| Formula | Symmetry | System | Method | Remark | Result |
|---|---|---|---|---|---|
| reaction Si2H6* → 2 SiH3* on Si-terminated CoSi2(111) precovered with 3.4 acac per nm² | - | 1.49 nm² cell, acac: acetylacetonate | harmonic transition-state theory on r2SCAN+rVV10//rev-vdW-DF2 | the same calculation in rev-vdW-DF2 missed its lab check on clean surfaces' barriers; the layer has a lower arrangement that the search missed; the barrier may be too high, as the path starts above the reactants' lowest state; the surface itself rearranges; the layer rearranges into a higher form than its reference, and a lower one may exist; the barrier may be too low, as DFT didn't follow the whole path | log10 of the forward rate constant in s⁻¹ at 200 °C -7.3; log10 of the forward rate constant in s⁻¹ at 300 °C -4.0; log10 of the forward rate constant in s⁻¹ at 400 °C -1.7; base-10 logarithm of the reaction probability per incident gas molecule at 300 °C, if not blocked by the layer -16.9 |
| the reaction Mo((CH3)3CN)2(N(CH3)2)2* → Mo(CH3C(CH2)(CH3)N)((CH3)3CN)(N(CH3)2)2* + H* on Mo(321) precovered with 1.8 (CH3)3CN per nm² | - | 1.67 nm² cell | rev-vdW-DF2 | - | breaking C-H bond distance at the TS 1.52 Å; absolute value of the transition-state imaginary frequency, frozen slab 1024 cm^-1; net Bader charge of the adsorbate at the transition state -2.01 e; ZPE correction to E<sub>a</sub>,fwd -0.27 eV |
| reaction Ni(tmeda)Cl2* → Ni(CH3N(CH2)CH2CH2N(CH3)CH3)Cl2* + H* on Al-terminated NiAl(100) | - | tmeda: tetramethylethylenediamine | optB88-vdW//rev-vdW-DF2 | the same calculation in rev-vdW-DF2 missed its lab check; the program warned about an electronic state; the barrier may be far too high, as the path may not begin at the reactant's lowest pose; it probably has a faster way to split | reaction barrier measured from the adsorbed reactant 1.56 eV; apparent activation barrier, referenced to the gas-phase reactant -3.76 eV |
| the reaction HfI4* + SiI3* → HfI3* + SiI4* on Si-terminated HfSi(210) (axes b < c < a) | - | - | rev-vdW-DF2 | this method missed its lab check; an adsorbate has partly split; close to its periodic image, so may depend on the cell's size; the barrier may be too low, as DFT didn't follow the whole path; a much lower path may exist | activation barrier with respect to the separately adsorbed reactants 1.33 eV |
| 2H-MoTe<sub>2</sub>:Ge (P63/mmc, [Ge] = 5.4×10²⁰ cm⁻³, 2.08% of Te sites) | - | bulk layered structure, periodically repeated neutral impurities, r2SCAN+rVV10 lattice of the pure host, spin-orbit coupling not included | TASK on r2SCAN+rVV10 geometries | not checked against measurements | calculated E<sub>g</sub>(doped) − E<sub>g</sub>(undoped), taken between host-like band edges 0.006 eV |
| Ge DB (Ge_2Si back-bonded) near SiO<sub>2</sub>/relaxed Si<sub>0.25</sub>Ge<sub>0.75</sub>(001) | - | 0.5 Å into the Si0.25Ge0.75 from interface 2, total charge 0, reaction: Ge• + HCl → Ge-Cl + H | r2SCAN+rVV10 | one path at one site in one model; a route with other bond changes is lower; not checked against measurements | saddle-point energy relative to the neutral dangling bond and HCl at infinite separation 0.86 eV |
| AlN(10-10) with adsorbed OH (one per top Al) and H (one per top N) | - | reaction O-H* + Si2Cl6 → O-Si(SiCl3)Cl2* + HCl (first ligand exchange; SiCl3 = trichlorosilyl), 0.93 nm² surface cell | ωB97M-V//r2SCAN+rVV10 | r2SCAN+rVV10 missed its lab check on barriers; a barrierless path may exist; a lower path may exist | ΔE‡ (from the adsorbed state) 0.44 eV; transition state energy with respect to the isolated reactants -0.32 eV; backward barrier from an intermediate 1.10 eV; overall activation energy, largest rise from any state to a later one, with desorption included 0.49 eV |
| GaN(0001), with three F for every four top Ga atoms, after replacing 1.0 N per nm² by 3 F each | - | 1.05 nm² surface cell | r2SCAN+rVV10 | a rebuilt layer, which a real surface needn't reach; the polar slab has an unscreened field | pre-modification mean Bader charge of surface Ga that becomes bonded to 1 added F 1.77 e; mean Bader charge of surface Ga bonded to 1 added F, after modification 1.83 e; initial average length of the back bonds to fluorine and nitrogen left intact by the modification, for surface gallium that binds 1 of the introduced fluorine atoms 1.939 Å; mean bond length of the unbroken Ga–F and Ga–N backbonds after surface modification (surface Ga bound to 1 of the added F atoms) 2.001 Å |
| alpha-alumina | R-3c | Ru at the Al position, Q = +1, S = 1, ~C1 | HSE06 | - | spin population summed over all Al atoms 0.03 electrons; spin population summed over all O atoms 0.41 electrons; spin population summed over all Ru atoms 1.56 electrons |
| reaction SiH3N(CH3)2* → N(CH3)2* + SiH3* on Si-terminated PtSi(011) (axes b < a < c) precovered with 3.8 CH2CHCH2 per nm² | - | surface cell area 1.58 nm² | optB88-vdW//rev-vdW-DF2 | the same calculation in rev-vdW-DF2 missed its lab check on clean surfaces' barriers; it binds differently on the clean surface | transition-state energy relative to that on the clean surface, both referenced to the gas phase 0.63 eV |
| amorphous In-Ga oxide (In:Ga = 2:1) | - | O atom (bonded to 2 In and 1 Ga; to 3 In and 1 Ga without the defect; 3.43 Å from the defect) at interstitial H (charge +1; as a hydroxyl; nearest metals In at 2.3 Å, In at 2.5 Å, In at 2.8 Å, In at 2.8 Å and In at 2.8 Å) | LAK on r2SCAN geometries | such values missed their lab check; a learned potential made the glass | ¹⁷O quadrupole coupling C_Q (eQV_zz/h) 4.69 MHz |
| wurtzite ZnO | P63mc | interstitial Ni, charge +2, 2 unpaired electrons, no free-carrier scattering, averaged over directions | HSE06 (partly with r2SCAN force constants) + T-matrix and Boltzmann transport | the same calculation in r2SCAN missed its lab check on dopants that give free carriers; the defect's scattering is probably a little low; leaves out scattering by the defect's spin or reorientation | 300 K lattice thermal conductivity at a defect density of 1E17 cm-3 54.1 W/(m·K); phonon thermal conductivity at 300 K and a defect density of 1 × 10¹⁸ cm⁻³ 53.6 W/(m·K); κ<sub>L</sub> at 300 K with 1 × 10¹⁹ defects/cm³ 49.7 W/(m·K); 300 K lattice thermal conductivity at a defect density of 1E20 cm-3 33.6 W/(m·K); lattice thermal conductivity (LTC) with 1 × 10^21 defects/cm^3 at T = 300 K 14.4 W/(m·K) |
| cubic HfC (hafnium carbide) | Fm-3m | Mn diffusion via vacancies, occupying the C lattice site, associated with a missing C atom | RPBE on r2SCAN geometries | the same calculation in r2SCAN missed its lab check | Q at fixed vacancy concentration 2.05 eV |
| a-InZnO (In:Zn = 5:1) | - | Zn atom (bonded to 5 O; 3.54 Å from the defect) at an O vacancy holding one H (charge -1; as H on metal; the missing O was bonded to 3 In; nearest metals In at 1.9 Å, In at 2.0 Å, In at 3.4 Å, In at 3.5 Å and Zn at 3.5 Å) | LAK on r2SCAN geometries | such values missed their lab check; a learned potential made the glass; it may ionize in a larger cell; metals trap two of the electrons, and in HSE06 such forms are almost never as stable as charge +1 | ⁶⁷Zn NQCC (C_Q) -25.0 MHz |
| SiH3(NMe2) adsorbed on α-cristobalite SiO2(101) with 4.9 Si-H per nm² | - | non-dissociative adsorption, θ = 0.61 nm⁻² | rev-vdW-DF2//r2SCAN+rVV10 | not checked against measurements | adsorption energy, defined as E(adsorbate/surface) − E(surface) − E(free adsorbate) -0.32 eV |
| zircon (ZrSiO<sub>4</sub>) | - | Cr at the Si position | DD-RSH-CAM | this method missed its lab check on levels | PL FWHM (300 K, hole capture, initial charge -1) 0.87 eV |
| clean TiC(100) surface | - | ordered monolayer of the thiol C18H38S (R-SH → RS* + ½ H2, R = octadecyl), molecular coverage 3.57 nm⁻², 1 per periodic cell | optB88-vdW on rev-vdW-DF2 geometries | this kind of calculation missed its lab check; such changes were mostly too negative; noisy by about 0.05 eV | ΔWF upon coating -1.78 eV |
| gas-phase protolysis Pt(CH3)2(cod) + HN(CH3)2 → Pt(N(CH3)2)(CH3)(cod) + CH4 | - | cod: 1,5-cyclooctadiene | ωB97M-V//ωB97X-D3(BJ) | - | Eckart transmission coefficient for the highest-energy transition state at 100 °C 10; Eckart transmission coefficient for the highest-energy transition state at 200 °C 3.3; Eckart transmission coefficient for the highest-energy transition state at 300 °C 2.1; Eckart transmission coefficient for the highest-energy transition state at 400 °C 1.7 |
| zinc- and tungsten-codoped wurtzite GaN, with 37.5% and 12.5% of cation sites occupied, respectively | - | zero external stress, random alloy modelled by one Ga<sub>24</sub>Zn<sub>18</sub>W<sub>6</sub>N<sub>48</sub> SQS | r2SCAN+rVV10 | - | Ga effective coordination number 3.7; mean interatomic distance from Ga to its bonded neighbors 1.935 Å; Zn effective coordination number 3.6; mean interatomic distance from Zn to its bonded neighbors 2.004 Å; W effective coordination number 3.9; mean interatomic distance from W to its bonded neighbors 1.877 Å |
| OH-terminated anatase TiO<sub>2</sub>(001) (4.7 terminal OH nm⁻²) | - | Ti atom (in C6H18N3O3Ti; bonded to 3 N, and to O of the surface) of the adsorbed product of the step O-Ti(NMe2)3* + O3 → O-Ti(NMe2)2(NMeCH2-OOOH)* (earlier: Ti(NMe2)4 binds at O-H and loses NMe2 as HNMe2), surface coverage 0.78 nm⁻² | r2SCAN ΔSCF on r2SCAN+rVV10 geometries | its lab check passed, but had no case like this; the real surface's full reconstruction is left out; the product may have lower forms; less sure for a transition metal in a compound | Ti 2p3/2 chemical shift referenced to the substrate's own Ti 2p3/2 line -2.07 eV; initial-state contribution to the substrate-referenced titanium 2p3/2 binding-energy shift -2.30 eV; Ti 2p3/2 final-state shift vs. the substrate line 0.23 eV |
| InGaZnO4 (R3m) with Pb on 6.25% of the Ga sites (7.7×10²⁰ cm⁻³) | - | crystal with Ga and Zn in separate layers, periodic array of neutral dopants, at the undoped r2SCAN lattice, no spin-orbit coupling | LAK on r2SCAN geometries | not checked against measurements | change in VBM energy due to doping, with the host atom cores as reference 0.011 eV; band-unfolding weight of the VBM state 97 %; Pb contribution to the valence band maximum 0.0 %; minority-minus-majority spin splitting of the valence band maximum (VBM) 0.010 eV |
| amorphous In-Ga-Zn-O (In:Ga:Zn = 1:1:2) | - | O atom (bonded to 2 Ga and 1 Zn; 3.96 Å from the defect) at an O vacancy holding one H (charge -1; as H on metal; the missing O was bonded to 2 Ga and 1 Zn; nearest metals Ga at 1.5 Å, Ga at 1.7 Å, Zn at 2.1 Å, Zn at 3.2 Å and Zn at 3.4 Å) | LAK on r2SCAN geometries | such values missed their lab check; a learned potential made the glass; metals trap two of the electrons, and in HSE06 such forms are almost never as stable as charge +1 | ¹⁷O quadrupole coupling C_Q (eQV_zz/h) 5.39 MHz |
| Sn substituting for Co at the coincidence interface of Si-terminated CoSi<sub>2</sub>(111) with β-Si<sub>3</sub>N<sub>4</sub>(0001) | - | solute at its lowest-energy site, one per 0.49 nm², with Si<sub>3</sub>N<sub>4</sub> strained -1.2% and -1.2% to fit a 4:1 surface-cell match at 0° rotation | r²SCAN | an idealized interface, with no sites tried inside the Si3N4 | shortest Sn-Si distance from the solute 2.55 Å; shortest Sn-N distance from the solute 3.28 Å; shortest Sn-Co distance from the solute 3.42 Å; Sn solute charge from Bader analysis 0.03 e; Sn solute Voronoi volume 17.1 Å3 |
| Si-O bond breaking by F⁻(aq) in SiO<sub>2</sub> modeled as a SiF<sub>3</sub>-OSi(OH)<sub>3</sub> cluster | - | explicit solvation by 4 further H2O, 1 mol dm⁻³ etchant, by an associative mechanism | ωB97M-V/C-PCM//B3LYP-D4 | this method missed its lab check | G<sub>rel</sub> of the reactant complex (RC) at 25 °C, with the infinitely separated reactants set to zero -5.4 kJ mol⁻¹; Gibbs free energy change at 25 °C from the separated reactants to transition state 1 (Si-F bond-forming step) 1.2 kJ mol⁻¹; G<sub>rel</sub> of the 1st intermediate (adduct, T = 25 °C, referenced to separated reactants) -46.2 kJ mol⁻¹; ΔG(separated reactants → transition state 2) for forming the Si–O bond at 25 °C -32.6 kJ mol⁻¹; G(INT2, adduct) − G(separated reactants) at 25 °C -41.7 kJ mol⁻¹; Int3 adduct free energy vs. free reactants (25 °C) 0.4 kJ mol⁻¹ |